Sn₂SiGe₃ in P3m1, no. 156 | PBE+D3 (remark: doubtful: it includes the strain energy of another functional's geometry) | energy of formation: 0.11 eV/atom
dilithium carbonate in C2/m, no. 12 | MACE-MPA-0+D3(BJ) (machine-learned potential) | energy of formation: -2.00 eV/atom; vs observed: Li2CO3 (C2/c): formation enthalpy = -1215.9 kJ/mol (298 K)
Ba₂Sc₄HfZrO₁₂ in Pm, no. 6 | LDA (remark: doubtful: it includes the strain energy of another functional's geometry) | energy of formation: -3.80 eV/atom
Ba₄I₇Cl in Pm, no. 6 | PET-OMAD-S (machine-learned potential) | energy of formation: -2.03 eV/atom
boron monoarsenide in Fmm2, no. 42, 2D form, 1 layer | PET-OMAD-S (machine-learned potential) (remark: doubtful: it includes the strain energy of another functional's geometry) | energy of formation: 0.46 eV/atom
Hf₄Se₃S₅ in Cm, no. 8 | PBE+D3(BJ) | energy of formation: -1.55 eV/atom
WTiC2 in R-3m | LDA | energy of formation: -0.54 eV/atom
Ga₂AlNP₂ in Imm2, no. 44 | r2SCAN (remark: doubtful: it includes the strain energy of another functional's geometry) | energy of formation: -0.52 eV/atom
iron trichloride in P312, no. 149, 2D form, 1 layer | rev-vdW-DF2 | energy of formation: -0.78 eV/atom
thallium strontium iodide (TlSrI₃) in Cmcm, no. 63 | revPBE (remark: doubtful: it includes the strain energy of another functional's geometry) | energy of formation: -1.34 eV/atom
Hf3Zr2N5 in R-3m | PBEsol | energy of formation: -1.99 eV/atom
In₆Ga₂BAl₃Sb₁₂ in P1, no. 1 | PBE (remark: doubtful: it includes the strain energy of another functional's geometry) | energy of formation: -0.04 eV/atom